{"formula": "gaseous dichlorodioxochromium (CrO2Cl2)", "case": "Cr atom (bonded to 2 O and 2 Cl), in the isolated-molecule limit", "xc": "RPBE ΔSCF on r²SCAN+rVV10 geometries", "remark": "functionals disagree widely; less sure for a transition metal in a compound", "core-level Cr 2p3/2 binding-energy shift (relative to Cr bonded to 6 C in gaseous Cr(CO)6) [eV]": 4.68}